Calculated properties

Compound; Space group; System; Theory; Remark; Result; experimental value
Y(SeO4)F; C2/m; -; r²SCAN; -; "energy above the convex hull 0.0 meV/atom; E_coh per atom 4.95 eV per atom; D_calc 4.04 g/cm³"; -
rhombohedral CuSb₃P₆O₂₄; R3; 600 K; r²SCAN; -; "cubic force at classical thermal amplitudes (% of harmonic) 18; % of heat-carrying phonon scattering from 4ph processes 37; tunnelling contribution as a percentage of thermal conductivity 59"; -
orthorhombic FeTaP; Pnma; -; r²SCAN + SOC; The undoped crystal's own electrons and holes change the coefficient by 10 μV/K or more up to 10²¹ per cm³ at 300 K, up to 10²¹ at 600 K and up to 10²¹ at 900 K, and the second set's often at heavier doping and lower temperature too. Those values, of which some even have their sign reversed, hang on the overlap, and on giving electrons and holes the same relaxation time. r2SCAN can close a real gap. HSE06 gives these bands no gap; "Seebeck coefficient S of the undoped material at room temperature -5 uV/K; Seebeck coefficient S of the undoped material at 600 K -6 uV/K; Seebeck coefficient S of the undoped material at 900 K -3 uV/K"; -
triclinic TiLi₂Cs₂O₄; P1̄; -; r²SCAN; -; E_f -2.4 eV per atom; -
tetragonal MnZnMg₂O₄; I4̄2m; -; r²SCAN+U; -; "u_rms of O along c at 298 K 0.082 Å; root-mean-square displacement of oxygen perpendicular to the c axis at 298 K 0.082 Å"; -
NiIn2S4; Imma; -; r²SCAN; -; "energy above the convex hull 0.0 meV/atom; E_coh per atom 3.73 eV per atom; D_calc 4.72 g/cm³"; NiIn2S4 (inverse spinel, Fd-3m): density = 4.8 g/cm³
orthorhombic WOF₃; P2₁2₁2₁; 300 K; r²SCAN+U; -; "frequency at 50% cumulative lattice thermal conductivity for 100 nm grains 48 1/cm; frequency at 90% cumulative lattice thermal conductivity for 100 nm grains 462 1/cm"; -
NbSb3O8; Pc; at 600 K; r²SCAN; -; "cubic force at classical thermal amplitudes (% of harmonic) 19; % of heat-carrying phonon scattering from 4ph processes 21; tunnelling contribution as a percentage of thermal conductivity 45"; -
rhombohedral YLaBa₃S₆; R3̄c; -; r²SCAN+rVV10; -; "shortest Y–S bond length 2.71 Å; shortest La–S bond length 2.91 Å; shortest Ba–S bond length 3.16 Å"; -
orthorhombic SnCdCu₂Te₂Se₂; Fmm2; 300 K; r²SCAN+rVV10; -; "median mean free path Λ of thermal energy carriers 97 nm; median speed of heat-carrying phonons 1.8 km/s; median relaxation time τ of the heat carriers 51 ps"; -
PdSe6Br2; P-1; electrons; r²SCAN + SOC; The undoped crystal's own electrons and holes change the coefficient by 10 μV/K or more up to 10¹⁹ per cm³ at 900 K, and the second set's often at heavier doping and lower temperature too. Those values hang on the gap, and on giving electrons and holes the same relaxation time. r2SCAN usually makes a gap too narrow. HSE06 gives these bands a gap of 1.60 eV; "S (600 K, doping 1e+18 cm⁻³) -717 uV/K; S (600 K, doping 1e+19 cm⁻³) -520 uV/K; S (600 K, doping 1e+20 cm⁻³) -323 uV/K; S (600 K, doping 1e+21 cm⁻³) -129 uV/K"; -
rhodonite (MnSiO₃); -; 600 K; r²SCAN+U; -; "frequency at 50% cumulative lattice thermal conductivity for 100 nm grains 64 1/cm; frequency at 90% cumulative lattice thermal conductivity for 100 nm grains 508 1/cm"; -
hexagonal MnLa₄OS₆; P6₃mc; 300 K; r²SCAN; -; "phononic part of the thermal conductivity 0.59 W/m-K; lattice thermal conductivity κl in the absence of isotopic disorder 0.59 W/m-K; phonon thermal conductivity for a grain size of 100 nm 0.56 W/m-K; lattice thermal diffusivity 0.34 mm²/s; isochoric volumetric heat capacity 1.71 MJ/(m³ K); heat-capacity-weighted anharmonic phonon linewidth as a percentage of frequency 6.6"; -
MgMo2O2(PO4)2; P-1; at 300 K; r²SCAN+U; -; "upper cut-off frequency enclosing 50% of the integrated spectral thermal conductivity κ(ω) 83 1/cm; upper cut-off frequency enclosing 90% of the integrated spectral thermal conductivity κ(ω) 210 1/cm"; -
orthorhombic TiFe₂Ba₃O₈; Ama2; -; r²SCAN+U; -; "Ps 1.7 μC/cm²; upper bound on the polarization switching barrier 35.3 meV/atom; upper bound to the double-well depth of the polar distortion 35.3 meV/atom; nonpolar reference energy per atom above the polar state 35.3 meV/atom"; -
Sr2MnUO6; P21/c; at 300 K; r²SCAN+U; -; "frequency at 50% cumulative lattice thermal conductivity for 100 nm grains 60 1/cm; frequency at 90% cumulative lattice thermal conductivity for 100 nm grains 449 1/cm"; -
monoclinic PdFe₂O₅; C2/c; -; r²SCAN+U; -; "square root of the per-axis mean-square displacement (MSD) of Fe at 298 K 0.066 Å; square root of the per-axis mean-square displacement (MSD) of Pd at 298 K 0.052 Å; square root of the per-axis mean-square displacement (MSD) of O at 298 K 0.075 Å"; -
monteponite (CdO); -; -; r²SCAN; -; "square root of the per-axis mean-square displacement (MSD) of Cd at 298 K 0.077 Å; square root of the per-axis mean-square displacement (MSD) of O at 298 K 0.088 Å"; -
orthorhombic Al₂BaTe₂Se₂; Cccm; holes; r²SCAN + SOC; -; "(S²σ/τ)_max at room temperature 7.3 ×10¹⁰ W/(m K² s); (S²σ/τ)_max at T = 600 K 16 ×10¹⁰ W/(m K² s); (S²σ/τ)_max at T = 900 K 23 ×10¹⁰ W/(m K² s)"; -
B32 GaLi; -; -; r²SCAN; Its bands change steeply within kT of the Fermi level, as in a semimetal, so the values depend strongly on where the functional puts the bands' edges; electrical resistivity at 300 K 37 micro-ohm cm; -
rhombohedral Sr₆CdZrB₆O₁₈; R3̄; 300 K; r²SCAN; -; "phononic part of the thermal conductivity 1.5 W/m-K; lattice thermal conductivity κl in the absence of isotopic disorder 1.5 W/m-K; phonon thermal conductivity for a grain size of 100 nm 1.3 W/m-K; lattice thermal diffusivity 0.64 mm²/s; isochoric volumetric heat capacity 2.26 MJ/(m³ K); heat-capacity-weighted anharmonic phonon linewidth as a percentage of frequency 4.2"; -
SiSe2; I4/mcm; electrons; r²SCAN + SOC; -; "S (900 K, doping 1e+18 cm⁻³) -609 uV/K; S (900 K, doping 1e+19 cm⁻³) -413 uV/K; S (900 K, doping 1e+20 cm⁻³) -236 uV/K; S (900 K, doping 1e+21 cm⁻³) -128 uV/K"; -
hexagonal WSi₂; P6₂22; holes; HSE06 + SOC; -; "S (300 K, doping 1e+18 cm⁻³) 492 uV/K; S (300 K, doping 1e+19 cm⁻³) 297 uV/K; S (300 K, doping 1e+20 cm⁻³) 124 uV/K; S (300 K, doping 1e+21 cm⁻³) 43 uV/K"; -
MgSeO3·2H2O; P21/c; -; r²SCAN; -; "rms displacement u_rms of Mg along [100] at T = 298 K 0.085 Å; r.m.s. amplitude of vibration of magnesium parallel to the b axis at 298 K 0.088 Å; u_rms of Mg along c at 298 K 0.097 Å; rms displacement u_rms of H along [100] at T = 298 K 0.164 Å; r.m.s. amplitude of vibration of hydrogen parallel to the b axis at 298 K 0.164 Å; u_rms of H along c at 298 K 0.168 Å"; -
HgGa4As4S; R3m; at 600 K; r²SCAN; -; "lattice thermal conductivity along the a axis 3.6 W/m-K; κL,b 3.6 W/m-K; lattice thermal conductivity along the c axis 0.78 W/m-K"; -
MnScGaS4; Pnma; -; r²SCAN; -; "average on-site IFC (Mn) 70 N/m; average on-site IFC (Sc) 117 N/m; average on-site IFC (Ga) 186 N/m; average on-site IFC (S) 126 N/m"; -
tetragonal AlP; P4₂/mnm; 300 K; r²SCAN; -; "cubic force at classical thermal amplitudes (% of harmonic) 17; % of heat-carrying phonon scattering from 4ph processes 9; tunnelling contribution as a percentage of thermal conductivity 0.00"; -
orthorhombic CrInZnS₄; Imma; 600 K; r²SCAN; -; "phononic part of the thermal conductivity 3.8 W/m-K; lattice thermal conductivity κl in the absence of isotopic disorder 3.9 W/m-K; phonon thermal conductivity for a grain size of 100 nm 2.3 W/m-K; lattice thermal diffusivity 1.9 mm²/s; isochoric volumetric heat capacity 2.05 MJ/(m³ K); heat-capacity-weighted anharmonic phonon linewidth as a percentage of frequency 3.1"; -
Dy4Rh7Ge6; Im-3m; -; r²SCAN; -; "F_vib including zero-point energy at 50 K 28 meV/atom; F_vib including zero-point energy at 100 K 25 meV/atom; F_vib including zero-point energy at 200 K 5 meV/atom; F_vib including zero-point energy at 298 K -26 meV/atom; F_vib including zero-point energy at 600 K -164 meV/atom; F_vib including zero-point energy at 1000 K -406 meV/atom"; -
ZnPSeS2; C2/m; at 300 K; r²SCAN+rVV10; -; "upper cut-off frequency enclosing 50% of the integrated spectral thermal conductivity κ(ω) 37 1/cm; upper cut-off frequency enclosing 90% of the integrated spectral thermal conductivity κ(ω) 88 1/cm"; -
monoclinic HfO2; P21/c; -; r²SCAN; without LO-TO splitting; maximum zone-center phonon frequency (no LO-TO splitting) 770 1/cm; highest zone-centre phonon = 774 cm⁻¹ (monoclinic, highest Raman-active mode, Raman spectroscopy)
rhombohedral BaGe₇P₁₂; R3̄; electrons in the conduction band; r²SCAN + SOC; The undoped crystal's own electrons and holes change the coefficient by 10 μV/K or more up to 10¹⁸ per cm³ at 900 K, and the second set's often at heavier doping and lower temperature too. Those values hang on the gap, and on giving electrons and holes the same relaxation time. r2SCAN usually makes a gap too narrow. HSE06 gives these bands a gap of 1.62 eV; "(S²σ/τ)_max at room temperature 28 ×10¹⁰ W/(m K² s); (S²σ/τ)_max at T = 600 K 37 ×10¹⁰ W/(m K² s); (S²σ/τ)_max at T = 900 K 42 ×10¹⁰ W/(m K² s)"; -